Computed values

HSE06 run on Cs4RuO4 (#87), (100)-oriented surface, thickness t = 17.0 Å (remark: not the ground state) finished: EA = 0.93 eV
r²SCAN+rVV10+SOC run on K2PbSeTe (#11), (010)-oriented surface, thickness t = 13.5 Å finished: EA = 2.65 eV